DFT results

formula; case; functional; remark; core-level Hf 4f7/2 binding energy (from the vacuum level of the adsorbate-free surface, calibrated to one measured line) [eV]
surface-fluorinated (-111)-oriented monoclinic HfO2 (fluorine areal density 18.3 nm⁻²); "surface Hf atom (bonded to 3 O and 4 F, and to C of the adsorbate; 2.2 Å below the adsorbate-free surface's top heavy atom) beside intact adsorbed InMe3, adsorbed at an areal density of 0.76/nm²"; HSE06 ΔSCF on r2SCAN+rVV10 geometries; "its lab check passed, but had no case like this; the surface is metastable, as it has a lower form; partly dissociated, with a bond stretched by over 18%; its calibration, in a metal, may not carry over; at best metastable, as a reacted form is lower; a bond of the surface opens; less sure for a transition metal in a compound"; 24.35